Calculated properties

According to rev-vdW-DF2, CuGeSb2Te5 (P3m1) has a heat of formation of -0.1 eV/atom. According to DFT (r2SCAN), C3Si2 (R3m) (+1.5% biaxial strain parallel to (0001)) has a me* of 0.42 m_0. At the DFT (PBEsol) level, InGaAlN3 (Cm) (-1.5% biaxial strain in the (001) plane) shows a lattice parameter a of 11.93 angstrom, a unit-cell edge length b of 3.215 angstrom, a c of 7.877 angstrom, a mass density of 5.772 g/cc, a mean nearest-neighbour distance of 1.933 angstrom and a shortest N–neighbor distance in the first coordination shell of 1.858 angstrom. At the SevenNet-l3i5 (machine-learned potential) level, MoNbSe4 (Cmmm) shows a heat of formation of -0.4 eV/atom. At the TPSS level, CdMg2Bi2 (P-3m1) shows an electronic density of states near the Fermi level (within about 0.2 eV) of 0.262 states/eV per atom. According to RPBE, As2SiTeO8 (Pm) has a harmonic average of the effective mass of holes over crystal directions of 0.752 m_0. According to DFT (PBEsol), Co2NiSi6 (P-3m1) (-1.2% biaxial strain parallel to (0001)) (remark: without LO-TO splitting) has a highest Γ-point phonon frequency of 411 cm⁻¹. According to r²SCAN+D3(BJ)-ATM, Sr2CdWO6 (Imm2) (remark: doubtful) has a me* of 2.14 m_0. At the hybrid DFT (HSE06) level, Rb2MgC2O6 (R-3m) shows a calculated band-gap energy of 6.2 eV. According to DFT (PBEsol), HfO2 (Pca2_1) (+2% axial strain in the [100] direction) (remark: doubtful) has a me* of 1.51 m_0. According to DFT (PBEsol), TlCl (Cmcm) (+0.5% biaxial strain parallel to (100)) has a distance from thallium to the furthest atom in its first coordination sphere of 3.669 angstrom and a strain perpendicular to the (100) plane of -0.533 %. At the MS2 level, double perovskite Ba2CoMoO6 shows a magnetic moment per atom of 0.3 μ_B/atom.